First-principles data

| Crystal | System | Theory | Remark | Segregation energy from a substitutional site in bulk Rh (negative if bound) (most stable site) [eV] |
|---|---|---|---|---|
| Ta at the Σ7 (321)[-111] symmetric tilt grain boundary in fcc Rh | one solute atom per 0.81 nm² | DFT (r2SCAN) | this method missed its lab check | -0.06 |